{"compound": "Rh4Co", "space_group": "R-3m", "system": "(10-11) surface, 6.9 Å film", "method": "BEEF-vdW", "work function φ [eV]": 4.9}
{"compound": "IrBiSe(1 0 0)", "space_group": "P2₁/c", "system": "12.7 Å film", "method": "DFT (PBEsol)", "work function φ [eV]": 4.4}
{"compound": "Sr₂Pd₂Bi₃", "system": "(100)-cut slab, about 11 Å thick (on the ordered crystal's own axes), with P for the outermost Bi", "method": "DFT (LDA)", "work function φ [eV]": 2.8}
{"compound": "BaMg₃(1 1 0)", "space_group": "Fm3̄m", "system": "11.0 Å film", "method": "DFT (r2SCAN)", "work function φ [eV]": 2.4}